Within DFT (PBEsol), neutral Ta$_{\mathrm{Ti}}$ in O$_9$Sr$_3$TaTi$_2$ (space group P-3m1) (45-atom cell, μ$_i$ = μ$_i$(pure element)) is found to have an E$_f$ of 1.45 eV.